Calculated properties

| Compound | System | Method | Remark | Bader charge on Co in the ground state [e] | Final-state Bader charge of Co, including the core-hole charge [e] | Ground-state local spin moment of Co [μB] | Local spin moment m_s(Co) with the core hole present [μB] |
|---|---|---|---|---|---|---|---|
| adsorbate-free Co(0001) | surface Co atom (bonded to H and 9 Co, and to P of the adsorbate; 0.1 Å above the adsorbate-free surface's top heavy atom) beside intact adsorbed PH3, θ = 1.19 nm⁻² | r²SCAN on r²SCAN+rVV10 geometries | at best metastable, as a reacted form is lower | -0.06 | -0.11 | 1.34 | 0.30 |